First-principles data

We ran PBEsol+DMFT on substitutional Ga on the Al site in cubic AlFeCrW (F4̄3m) (1 in 8) and found that its largest lasting moment of a d shell in the paramagnet is 0.648 μB and its largest instantaneous moment of a d shell is 1.956 μB.

We ran PBEsol+DMFT on substitutional Bi on the Mg site in rhombohedral MnSc₃Mg₂S₈ (R3̄m) (1 in 4) and found that its largest lasting moment of a d shell in the paramagnet is 4.505 μB and its largest instantaneous moment of a d shell is 4.551 μB.

We ran PBEsol+DMFT on YMnSi (Pnma) and found that its largest lasting moment of a d shell in the paramagnet is 3.246 μB and its largest instantaneous moment of a d shell is 3.461 μB.

When HfZrVS6 (P312) is calculated with PBEsol+DMFT, the largest lasting moment of a d shell in the paramagnet is 1.092 μB, the largest instantaneous moment of a d shell is 1.922 μB and the mass enhancement of the quasiparticles is 1.987.

When substitutional Mn on the Fe site in trigonal Ga₂Co₃Fe (P3̄m1) (16.7% Mn) is calculated with PBEsol+DMFT, the largest lasting moment of a d shell in the paramagnet is 3.411 μB and the largest instantaneous moment of a d shell is 3.600 μB.

When a (100) film of Sn₄CoMn (about 10 Å thick) is calculated with PBEsol+DMFT, the largest lasting moment of a d shell in the paramagnet is 3.176 μB and the largest instantaneous moment of a d shell is 3.384 μB.

When a (112̄0)-oriented rhombohedral CuAgCo₂ surface (R3̄m) (3.9 Å film) is calculated with PBEsol+DMFT, the largest lasting moment of a d shell in the paramagnet is 1.668 μB, the largest instantaneous moment of a d shell is 1.865 μB and the mass enhancement of the quasiparticles is 7.206.

When CaMn2Bi2 (P21/m) is calculated with PBEsol+DMFT (remark: not the ground state), the largest lasting moment of a d shell in the paramagnet is 3.890 μB and the largest instantaneous moment of a d shell is 3.973 μB.